Calculated properties

When phosphorus replacing selenium in ordered InSe0.5S0.5 (space group P-6m2) (doped with 12.5% phosphorus) is calculated with PBEsol+D3(BJ) (remark: doubtful), the cell spin magnetic moment is 0.405 μ_B and the highest spin moment of any atom is 0.110 μ_B.

We ran DFT-r2SCAN on lead replacing copper in stannite copper cobalt tin selenide (1 out of 8) (remark: doubtful) and found that its cell spin magnetic moment is 0.000 μ_B and its highest spin moment of any atom is 2.277 μ_B.